* GaP (F-43m) with Te on 1.56% of the P sites (3.9×10²⁰ cm⁻³), periodic array of neutral dopants, at the undoped r2SCAN lattice, no spin-orbit coupling: TASK on r2SCAN geometries (remark: the same calculation in HSE06 missed its lab check; the sampled k-points may miss some valleys) Fermi energy E_F above the valence-band maximum (VBM) 2.479 eV, electron optical effective mass 0.358 m_e, unscreened Drude plasma energy 1.22 eV
* the second intermediate in the aqueous cleavage of the Ge-Ge bond of Ge(OH)3-GeH3 (a cluster model of germanium) by OH⁻ with N(CH3)4⁺, 3 further explicit waters, etchant at 1 mol/L, its parts already together, associative path; at this point: with the bond broken and a new group on the center: ωB97M-V/SMD//B3LYP-D4 IAO atomic charge at the Ge centre 1.77 e, IAO partial charge of the leaving germanium atom -0.40 e
* N2H4 adsorbed on amorphous HfO2 with 6.7 F per nm², intact molecule, surface coverage 0.84 nm^-2: ωB97M-V//r2SCAN+rVV10 (remark: not checked against measurements; one small patch, and a learned potential made the glass; the surface is metastable, as it has a lower form; a bond of the surface opens) E_slab+ads − E_slab − E_ads,free -1.83 eV
* Ru(Me-amd)2(CO)2 adsorbed on Ru(10-15) precovered with 5.9 CH3 per nm², 1.69 nm² cell, Me-amd: N,N'-dimethylacetamidinate: optB88-vdW//rev-vdW-DF2 (remark: the same calculation in rev-vdW-DF2 missed its lab check on clean surfaces; the layer rearranges into a higher form than its reference, and a lower one may exist; the search may have missed a lower arrangement of the layer) chemisorption or physisorption energy (negative if bound) -2.10 eV
* zircon-type HfSiO4, Si-site P paired with a vacancy on the Hf sublattice, charge -3, C2v symmetry, local vibrational mode: the highest of 2: HSE06 at r2SCAN's lattice (remark: its lab check passed, but had no case like this) harm. freq. 1216 cm-1
* amorphous InGaZnO_x (In/Ga/Zn molar ratio 2/1/3), O atom (bonded to 1 Ga and 3 Zn; 3.88 Å from the defect) at two interstitial H from a split H2 (charge 0; as one H on metal and a hydroxyl; the metals nearest to either H are Zn at 1.7 Å, Zn at 1.8 Å, Zn at 2.2 Å, In at 2.6 Å and In at 2.8 Å): DFT (r2SCAN) (remark: such values missed their lab check; a learned potential made the glass) ¹⁷O NMR quadrupolar coupling parameter C_Q -1.51 MHz, electric-field-gradient (EFG) asymmetry η 0.26
* single layer of MoS2, one impact of a neutral 50 eV Ar atom, configuration of maximum force on the projectile, approach at 75° from perpendicular, extrapolated incoming path passing two first-layer S atoms at 1.18 and 0.63 Å, target temperature 0 K: r2SCAN+rVV10 on r2SCAN geometries (remark: not checked against measurements; one trajectory, not a mean) potential energy with respect to the substrate at rest and the projectile at infinite separation 5.98 eV
* N1 Ti1 in No. 225, vacancy-assisted Sn migration, occupying the N lattice site, associated with a missing N atom: PBEsol on r2SCAN geometries (remark: the same calculation in r2SCAN missed its lab check) Q at fixed vacancy concentration 2.85 eV
* N2 O1 Si2, struck O lattice atom, sinoite-type, c < b < a setting, 2-coordinated by Si, 200-atom cell, T = 0 K, PKA direction ~3° from [100], 18° from the closest bond direction, passing 0.5 Å from the Si atom 1.6 Å ahead, one run, E_PKA = 35.7 eV: r2SCAN molecular dynamics PE at 2.71 fs, referenced to the perfect lattice 11.88 eV, PE at 3.84 fs, referenced to the perfect lattice 20.28 eV, PE at 5.9 fs, referenced to the perfect lattice 11.41 eV, PE at 8.6 fs, referenced to the perfect lattice 7.26 eV, PE at 12.56 fs, referenced to the perfect lattice 11.59 eV, PE at 19.15 fs, referenced to the perfect lattice 14.02 eV
* gas-phase dissociative ionization e⁻ + GaBr3(NHMe2) → GaBr3 + HNMe2⁺ + 2 e⁻: CCSD(T)//ωB97X-D3(BJ) (remark: not checked against measurements) thermochemical threshold at 0 K 9.92 eV
* the gas-phase protolysis BH2CH3 + H2 → BH3 + CH4: ωB97M-V//ωB97X-D3(BJ) 298 K reaction enthalpy -1.2 kJ mol⁻¹, ΔG_rxn (100 °C, 1 bar) 0.1 kJ mol⁻¹, ΔG_rxn (200 °C, 1 bar) 0.9 kJ mol⁻¹, ΔG_rxn (300 °C, 1 bar) 2.1 kJ mol⁻¹, ΔG_rxn (400 °C, 1 bar) 3.5 kJ mol⁻¹
* alpha-Al2O3 in No. 167, Al-site C paired with Al-site Zn, charge +1, C1 symmetry, local vibrational mode: the highest of 3, mainly a stretch of O-C: DFT (r2SCAN) (remark: its lab check passed, but had no case like this) harm. freq. 1442 cm-1, ω_harm (¹²C → ¹³C at the defect's C) 1400 cm-1, harmonic wavenumber after ¹⁶O → ¹⁸O isotopic substitution of one oxygen atom 1.28 Å from the defect's carbon 1427 cm-1
* AlCl3 on Al/Ni-terminated NiAl(110) in the presence of preadsorbed CO (8.5 × 10¹⁴ cm⁻²), surface cell area 0.94 nm²: RPBE//rev-vdW-DF2 (remark: the same calculation in rev-vdW-DF2 missed its lab check on clean surfaces) chemisorption or physisorption energy (negative if bound) 1.17 eV
* ordered In0.5Al0.5P in No. 115, interstitial Cr, μ_i = μ_i(pure element) for every species: rev-vdW-DF2 with HSE06 band edges (remark: a lower state may be missing; not checked against measurements) formation energy with the Fermi level at midgap 1.95 eV, defect charge state q (E_F at midgap) 1 e
* As1 Ga1, As on the Ga site paired with Ga-site Be, charge 0, Cs symmetry, local vibrational mode: the 3rd highest of 3: PBEsol at r2SCAN's lattice harmonic vibrational frequency (64-site supercell, single k-point) 465 cm-1
* Ga1 N1, Ga-site Be paired with N-site P, charge 0, spin 1/2, about Cs symmetry, nucleus: Ga with 4 N at 1.94 to 1.95 Å, 4.77 Å from the atom with the most spin, mean of 2 alike: r2SCAN on HSE06 geometries (remark: the isotropic part lacks core polarization; in a test radical the isotropic part was over 25% off the all-electron value) gallium-69 contact hyperfine constant 14.9 MHz, anisotropic part (A∥ − a_iso)/2 of the ⁶⁹Ga hyperfine interaction 5.52 MHz
* zincblende BN, B-site Mg paired with B-site Si, charge +1, spin 1/2, about Cs symmetry, nucleus: N with 4 B at 1.56 to 1.57 Å, 2.32 Å from the atom with the most spin: hybrid DFT (HSE06) principal component of A(¹⁴N) with the smallest absolute value 0.85 MHz, ¹⁴N principal hyperfine coupling constant (middle by magnitude) 0.94 MHz, A(¹⁴N) principal value (largest in magnitude) 15.0 MHz, core-polarization correction to the ¹⁴N Fermi-contact hyperfine coupling -4.54 MHz
* CH3CH(CH2)NC(CH2)NCH(CH3)CH3 adsorbed on Ni/Si-terminated NiSi(010) (axes b < a < c): optB88-vdW//rev-vdW-DF2 (remark: the same calculation in rev-vdW-DF2 missed its lab check; the surface itself rearranges) ΔE_form with CH4, NH3 and H2 gases as the energy reference 4.56 eV
* clean Si(001)-(2×1) surface, band of the Ge-H stretch of GeH2 bonded to Ge (one mode per cell) at the reacting site after the step Ge2H6(g) → Ge2H5* + H* (at the two atoms of one dimer (bare Ge and bare Ge)), cell area 2.4 nm²: r2SCAN+rVV10 (remark: not checked against measurements; the product may have lower forms) infrared intensity per cell for polarization perpendicular to the surface 5.3 km/mol
* aluminum at the coincidence-site-lattice interface between ruthenium (0001) and titanium (0001), 1.01 nm² of interface per solute atom, supercell with 16:13 surface cells, rotation angle 13.9°, in-plane strains in Ti of 2.2% and 2.2%: RPBE (remark: the same calculation in r2SCAN missed its lab check; an idealized interface, with no sites tried inside the Ti; the conductor would break within itself first) change in Griffith work of interfacial separation per solute atom (Rice-Wang, negative if embrittling), solute on the titanium fracture surface 1.05 eV
* Ge, substitutional B dopant paired with a substitutional N dopant, at the measured lattice, charge 0, C3v symmetry, local vibrational mode: the 2nd highest of 3, 2-fold degenerate: hybrid DFT (HSE06) harmonic vibrational frequency (64-site supercell, single k-point) 576 cm-1
* the gas-phase ligand exchange InHCl2 + BH3 → InH2Cl + BH2Cl: collision-limit rate theory on ωB97M-V//ωB97X-D3(BJ) (remark: not checked against measurements; no saddle was found, and the real rate may be far lower) log10 of the upper-bound bimolecular rate constant in cm³/(molecule·s) at 100 °C (high-pressure limit) -9.9, log10 of the upper-bound bimolecular rate constant in cm³/(molecule·s) at 200 °C (high-pressure limit) -9.7, log10 of the upper-bound bimolecular rate constant in cm³/(molecule·s) at 300 °C (high-pressure limit) -9.6, log10 of the upper-bound bimolecular rate constant in cm³/(molecule·s) at 400 °C (high-pressure limit) -9.5
* the reaction CH3CH(CH3)OH* → CH3CH(CH3)O* + H* on Rh(111) precovered with 1.9 acac per nm², 1.57 nm² cell, acac: acetylacetonate: harmonic transition-state theory on RPBE//rev-vdW-DF2 (remark: the barrier may be too high, as the path starts above the reactants' lowest state; may be too fast, as any rise to the separated fragments isn't counted; the reactant is unbound in this method, so this means little) log₁₀ of the forward rate constant k_f (s⁻¹) at 200 °C 2.2, log₁₀ of the forward rate constant k_f (s⁻¹) at 300 °C 4.1, log₁₀ of the forward rate constant k_f (s⁻¹) at 400 °C 5.4
* C1 W1 in No. 187, diffusion of interstitial Re: PBEsol on r2SCAN geometries (remark: not checked against measurements) activation energy for migration within the (001) plane 1.79 eV, upper limit on the migration energy for diffusion in all three dimensions 4.31 eV, transition-state solution energy of Re, highest saddle, vs. elemental bulk Re 13.17 eV